Simulation summary

Compound & System & Method & Remark & Result \\
\hline
single Os vacancy on Si-terminated OsSi(111) (CsCl type) & bulk-truncated surface, most stable termination & r2SCAN & not checked against measurements; a lower path may exist; uses lower magnetic states in which it wasn't relaxed; this ideal face wouldn't be stable in equilibrium & Vineyard prefactor 130 THz; magnitude of the transition-state imaginary frequency ν‡ 2.3 THz \\
amorphous InGaZnO4 & Ga atom (neighbours O at 1.82, 1.86 and 1.89 Å; nearest metal Ga at 3.19 Å; 1.73 Å from the defect) with the most spin in its sphere at an O vacancy (charge +1; the missing O was bonded to 1 In, 1 Ga and 1 Zn; nearest metals Ga at 1.7 Å, Zn at 2.1 Å, In at 2.4 Å, Zn at 3.0 Å and Ga at 3.5 Å) & HSE06 on r2SCAN geometries & not checked against measurements; a learned potential made the glass; this method's Ga and In couplings were 30 to 70% too small in two measured radicals; the isotropic part lacks core polarization; this form is never the stable one in HSE06 & A$_{iso}$(⁶⁹Ga) 2130 MHz; ⁶⁹Ga hyperfine tensor principal component with the smallest absolute value 2055 MHz; ⁶⁹Ga hyperfine coupling A$_{yy}$ (intermediate-magnitude principal value) 2055 MHz; ⁶⁹Ga hyperfine coupling A$_{zz}$ (largest-magnitude principal value) 2281 MHz \\
amorphous SiO2 with 4.1 OH per nm² & reaction [C4H9O3P]H* + Hf(OtBu)4 → [C4H9O3P]Hf(OtBu)3* + tBuOH (Hf(OtBu)4 = tetrakis(tert-butoxo)hafnium) at a full inhibitor layer of butylphosphonic acid (bound by BuPO3H2 + OH* → PC4H10O3* + H2O; 3.4 per nm²), 1.45 nm² cell, gas at 10 Pa & transition-state theory on rev-vdW-DF2//r2SCAN+rVV10 & not checked against measurements; a chelated product may be lower; crowded by its periodic images; from a constrained structure, not a true saddle; one patch of a glass that a learned potential made; the slab has a lower form; the top may be a constrained point on the way into the layer; with estimated vibrations & log10 of the net rate per site in s⁻¹ at 150 °C, for this reaction in the absence of competing ones -7.8; log10 of the net rate per site in s⁻¹ at 250 °C, for this reaction in the absence of competing ones -7.9; log10 of the net rate per site in s⁻¹ at 350 °C, for this reaction in the absence of competing ones -8.0 \\
adsorbate-free NiSi(010) (space group Pnma, shortest lattice parameter b) & etch step Cl2(g) → Cl (on 1 Si) + Cl (on 2 Ni) (Cl2 breaking its Cl-Cl bond), cell area 1.13 nm² & r2SCAN+rVV10 & not checked against measurements; no saddle was found; the surface is metastable, as it has a lower form & barrier height measured from the initial state of the reaction path 0.00 eV \\